Simulation summary

Zr<sub>6</sub>Pd<sub>7</sub>Ga<sub>16</sub> [No. 225] | r2SCAN meta-GGA | Pd–Ga nearest-neighbor distance: 2.54 angstrom | Zr–Ga nearest-neighbor distance: 2.82 angstrom
La<sub>2</sub>MgN [No. 160] | r²SCAN+rVV10 | La–N nearest-neighbor distance: 2.54 angstrom | first-neighbor distance r(Mg–Mg): 3.66 angstrom
YZrNi<sub>4</sub> [No. 216] | r2SCAN meta-GGA | first-neighbor distance r(Ni–Ni): 2.47 angstrom | Y–Ni nearest-neighbor distance: 2.91 angstrom | Zr–Ni nearest-neighbor distance: 2.91 angstrom
Tl<sub>2</sub>SrCrCl<sub>6</sub> [No. 2] | r²SCAN+U+rVV10 | Cr–Cl nearest-neighbor distance: 2.40 angstrom | Sr–Cl nearest-neighbor distance: 2.83 angstrom | Tl–Cl nearest-neighbor distance: 3.19 angstrom
CsZnCrTe<sub>3</sub> [No. 11] | r²SCAN+rVV10 | Zn–Te nearest-neighbor distance: 2.58 angstrom | Cr–Te nearest-neighbor distance: 2.71 angstrom | Cs–Te nearest-neighbor distance: 3.77 angstrom
Cs<sub>4</sub>PtP<sub>2</sub>S<sub>8</sub> [No. 2] | r²SCAN+rVV10 | P–S nearest-neighbor distance: 2.00 angstrom | Pt–S nearest-neighbor distance: 2.34 angstrom | Cs–S nearest-neighbor distance: 3.46 angstrom
V<sub>2</sub>Rh<sub>5</sub>Si [No. 55] | r2SCAN meta-GGA | Rh–Si nearest-neighbor distance: 2.43 angstrom | V–Rh nearest-neighbor distance: 2.56 angstrom
MnIn<sub>2</sub>SnI<sub>6</sub> [No. 146] | r²SCAN+U+rVV10 | Mn–I nearest-neighbor distance: 2.88 angstrom | Sn–I nearest-neighbor distance: 3.11 angstrom | In–I nearest-neighbor distance: 3.47 angstrom
Fe<sub>2</sub>Ni<sub>9</sub>Zn [No. 123] | r2SCAN meta-GGA | Fe–Ni nearest-neighbor distance: 2.45 angstrom | first-neighbor distance r(Ni–Ni): 2.47 angstrom | Ni–Zn nearest-neighbor distance: 2.49 angstrom
C<sub>16</sub>H<sub>8</sub>F<sub>8</sub>I<sub>4</sub>S<sub>2</sub> [No. 2] | r²SCAN+rVV10 | C–H nearest-neighbor distance: 1.09 angstrom | C–F nearest-neighbor distance: 1.33 angstrom | first-neighbor distance r(C–C): 1.39 angstrom | C–S nearest-neighbor distance: 1.81 angstrom | C–I nearest-neighbor distance: 2.09 angstrom
Cs2SnTeSe2 [C2/m] | r²SCAN+rVV10 | Sn–Se nearest-neighbor distance: 2.47 angstrom | Sn–Te nearest-neighbor distance: 2.68 angstrom | Cs–Se nearest-neighbor distance: 3.64 angstrom
ThRhH<sub>6</sub> [No. 166] | r2SCAN meta-GGA | Rh–H nearest-neighbor distance: 1.67 angstrom | Th–H nearest-neighbor distance: 2.48 angstrom
Y<sub>2</sub>Ni<sub>4</sub>GeAs<sub>3</sub> [No. 115] | r2SCAN meta-GGA | Ni–As nearest-neighbor distance: 2.32 angstrom | Ni–Ge nearest-neighbor distance: 2.36 angstrom | Y–As nearest-neighbor distance: 3.07 angstrom
ZrNiPt<sub>6</sub> [No. 12] | r2SCAN meta-GGA | Ni–Pt nearest-neighbor distance: 2.71 angstrom | first-neighbor distance r(Pt–Pt): 2.74 angstrom | Zr–Pt nearest-neighbor distance: 2.79 angstrom
Tb<sub>5</sub>Ge<sub>3</sub>B [No. 193] | r2SCAN meta-GGA | Tb–B nearest-neighbor distance: 2.60 angstrom | Tb–Ge nearest-neighbor distance: 3.00 angstrom
TaSiSb [No. 129] | r2SCAN meta-GGA | first-neighbor distance r(Si–Si): 2.59 angstrom | Ta–Si nearest-neighbor distance: 2.67 angstrom | Ta–Sb nearest-neighbor distance: 2.84 angstrom